Calculated properties

Q: What does DFT (PBEsol) give for BaZnOS in Cmcm?
A: The maximum first-shell S–neighbour separation r_max is 2.306 Å.

Q: What does PBE+D3(BJ) give for Sb4S3Te3 in C2/m (+2.4% [001] uniaxial strain)?
A: The maximum first-shell S–neighbour separation r_max is 3.122 Å and the ⟨ε⊥⟩ is -0.738 %.

Q: What does DFT (PBE) give for Ta3S2 in Aem2 ((100) in-plane biaxial strain of -3%)?
A: The maximum first-shell S–neighbour separation r_max is 2.560 Å and the out-of-plane strain normal to (100) is 1.667 %.

Task: estimate the PBE+D3(BJ) result for NbW3S8 in Pmm2 ((010) in-plane biaxial strain of +1%).
Answer: maximum first-shell S–neighbour separation r_max 2.460 Å and out-of-plane strain normal to (010) -0.259 %

Q: What does PBE+D3(BJ) give for ZrPtS4 in P2/c (at 4 GPa)?
A: The maximum first-shell S–neighbour separation r_max is 2.557 Å and the ΔV/V is -8.051 %.

Task: estimate the DFT (PBE) result for PbSnSTe in Pmmn (-1.2% [001] uniaxial strain).
Answer: maximum first-shell S–neighbour separation r_max 3.130 Å and ⟨ε⊥⟩ 0.415 %

Q: What does PBE+D3(BJ) give for WMoS2Se2 in Cm (+0.8% [010] uniaxial strain)?
A: The maximum first-shell S–neighbour separation r_max is 2.416 Å and the ⟨ε⊥⟩ is -0.172 %.

Task: estimate the rev-vdW-DF2 result for Ge4SSe2Te in Pm (-2.25% [010] uniaxial strain).
Answer: maximum first-shell S–neighbour separation r_max 2.501 Å and ⟨ε⊥⟩ 1.025 %

Task: estimate the DFT (PBE) result for Cu3BiS3 in P212121.
Answer: maximum first-shell S–neighbour separation r_max 2.621 Å

Q: What does rev-vdW-DF2 give for SnCdSSe in Pm (+1.5% biaxial strain in the (001) plane)?
A: The maximum first-shell S–neighbour separation r_max is 3.178 Å and the out-of-plane strain normal to (001) is -0.772 %.

Task: estimate the PBE+D3(BJ) result for W2S3Te in Pmc21.
Answer: maximum first-shell S–neighbour separation r_max 2.422 Å

Q: What does DFT-LDA give for FeNiS4 in P2/m (-1% [100] uniaxial strain)?
A: The maximum first-shell S–neighbour separation r_max is 2.291 Å and the ⟨ε⊥⟩ is 0.278 %.